First-principles data

We ran r²SCAN+rVV10 on the reaction Si-N + CH3OH → Si-OCH3 + H-N of one molecule with one Si-N bond in hydrogenated amorphous silicon nitride (SiN:H) with 20% H (modelled as Si44N62H26) (mean over 3 typical bonds) (remark: this method missed its lab check on reaction energies; the glass is a bond-switching model; many such bonds gave no path; at some sites the attacked bond doesn't fully break; at some sites it includes a lasting rearrangement of the glass) and found that its reaction energy ΔE referenced to the isolated molecule and the bare glass, negative if favorable is 2.08 eV.

We ran RPBE//rev-vdW-DF2 on cyclo[CCCH(O)CHCHCH]_ad + O_ad → cyclo[CCCCH(O)CHCH]_ad + OH_ad on the (321) surface of Mo (remark: not checked against measurements) and found that its ΔE_r (each adsorbed species calculated separately) is 0.72 eV.

We ran RPBE//rev-vdW-DF2 on CH2OH* → CHOH* + H* on Ru(10-11) (remark: not checked against measurements) and found that its ΔE_r (each adsorbed species calculated separately) is -0.31 eV.

We ran r²SCAN+rVV10//rev-vdW-DF2 on CH3Cl(ads) → CH3(ads) + Cl(ads) on Al3Sc(111) with mixed Al/Sc termination (remark: not checked against measurements) and found that its ΔE_r (each adsorbed species calculated separately) is -1.83 eV.